## MnCu2Ga (space group No. 225), (110) facet, 8.3 Å thick film
DFT (r2SCAN) results
remark: doubtful: it includes the strain energy of another functional's geometry
surface energy: 1.3 J/m²